Task: estimate the r2SCAN result for HfZr2TiN4 [P2/m].
Answer: E$_{f}$ -1.96 eV/atom

Task: estimate the vdW-DF-cx result for AlIn$_{5}$N$_{6}$ [P31m] (remark: doubtful: it includes the strain energy of another functional's geometry).
Answer: E$_{f}$ -0.38 eV/atom

Task: estimate the PBE result for Au3Fe [C2/m].
Answer: E$_{f}$ 0.12 eV/atom

Q: What does PBE give for TiSi [P63/mmc] (remark: doubtful: it includes the strain energy of another functional's geometry)?
A: The E$_{f}$ is -0.07 eV/atom.
Experimentally, TiSi (orthorhombic, Pnma) has a formation enthalpy of -0.85 eV/atom.

Q: What does PBE give for Mn2CoCuSb2 [R3m]?
A: The E$_{f}$ is -0.02 eV/atom.

Q: What does PET-OMat-S (machine-learned potential) give for Cd$_{2}$Sb$_{2}$Te$_{5}$ [P$\bar{3}$m1] (remark: doubtful: it includes the strain energy of another functional's geometry)?
A: The E$_{f}$ is -0.19 eV/atom.

Q: What does r2SCAN give for TaSiC2 [P63mc] (remark: doubtful: it includes the strain energy of another functional's geometry)?
A: The E$_{f}$ is -0.01 eV/atom.

Task: estimate the PBE result for CaHgPbSe3 [P-6].
Answer: E$_{f}$ -0.50 eV/atom

Task: estimate the SevenNet-0 (machine-learned potential) result for SnHgMg$_{6}$ [P4/mmm].
Answer: E$_{f}$ -0.13 eV/atom

Task: estimate the PBEsol result for WTiO4 [Cmmm].
Answer: E$_{f}$ -2.50 eV/atom

Task: estimate the PBEsol+D3(BJ) result for GaIn$_{2}$AsSb$_{2}$ [Pm] (remark: doubtful: it includes the strain energy of another functional's geometry).
Answer: E$_{f}$ -0.02 eV/atom

Q: What does PBE+D3(BJ) give for WVS2Se2 [P-6m2]?
A: The E$_{f}$ is -0.76 eV/atom.

Q: What does PBE give for TiVS4 [P-3m1] (remark: doubtful: it includes the strain energy of another functional's geometry)?
A: The E$_{f}$ is -1.13 eV/atom.

Task: estimate the PBE result for ordered Ga$_{0.5}$Al$_{0.5}$Sb$_{0.75}$As$_{0.25}$ [Fmm2].
Answer: E$_{f}$ -0.22 eV/atom

Q: What does optB88-vdW give for ordered ZrS$_{1.25}$Te$_{0.25}$Se$_{0.5}$ [Cm]?
A: The E$_{f}$ is -1.62 eV/atom.

Q: What does LDA give for NiPd$_{2}$TiSi$_{4}$ [Pm] (remark: doubtful: it includes the strain energy of another functional's geometry)?
A: The E$_{f}$ is -0.53 eV/atom.

Q: What does PBEsol give for Sr2PbTiO6 [I4/m]?
A: The E$_{f}$ is -2.52 eV/atom.

Task: estimate the LDA result for SbNbSe$_{4}$ [Cmmm].
Answer: E$_{f}$ -0.29 eV/atom

Q: What does PBEsol give for InSc$_{2}$Y$_{2}$N$_{5}$ [R3m]?
A: The E$_{f}$ is -1.52 eV/atom.

Task: estimate the PET-MAD-S 1.6 (machine-learned potential) result for Ru$_{2}$NbMo [P4/mmm].
Answer: E$_{f}$ -0.04 eV/atom

Q: What does optB88-vdW give for ordered GeS$_{0.5}$Se$_{0.25}$Te$_{0.25}$ [Pm]?
A: The E$_{f}$ is -0.32 eV/atom.

Q: What does PBE+U give for AuGdSi$_{2}$ [Immm]?
A: The E$_{f}$ is -0.53 eV/atom.

Task: estimate the PBEsol result for Cs2Ca2Cl5Br [Cmmm].
Answer: E$_{f}$ -2.32 eV/atom

Task: estimate the PW91 result for RuCu$_{2}$Ti$_{3}$ [Pmmn].
Answer: E$_{f}$ -0.19 eV/atom